stishovite (silicon dioxide), (110) surface plane, 5.9 Å thick film | DFT-PBEsol | surface energy 1.04 J/m² [expt.: SiO2 (phase not stated): mean surface energy 0.287 J/m²]
tetragonal sodium zinc antimonide (NaZnSb) (P4/nmm), (100) surface plane, 8.8 Å thick film | CHGNet 0.3.0 (machine-learned potential) | surface energy 0.12 J/m²
Na2Zn (I4/mcm), (101) surface, 9.0 Å film | MACE-MPA-0 (machine-learned potential) | surface energy 0.24 J/m²
tetragonal ordered NaBr0.5Cl0.5(110) (P4/mmm), 5.8 Å thick film | DFT-PBEsol | surface energy 0.14 J/m²